First-principles data

crystal & symmetry & functional & calculated minimum direct band gap [eV] \\
\hline
In$_{2}$NaAgTe$_{4}$ & I$\bar{4}$2m & GW (G0W0 from r2SCAN) & 1.210 \\
C$_{12}$H$_{16}$HgN$_{2}$S$_{8}$ & C2/m & CAM-B3LYP+SOC & 5.143 \\